formula	space group	method	result
tetragonal Ti3Dy2Si4	P41212	DFT-r2SCAN	resistivity times mean free path along worst axis 54.6 ×10⁻¹⁶ Ω m²; spin polarisation of current 7 %
tetragonal Bi5Ba8As	I-4	r2SCAN+rVV10	mean Bader basin volume (Ba) 30.9 Å³; mean Bader basin volume (Bi) 56.2 Å³; mean Bader basin volume (As) 47.2 Å³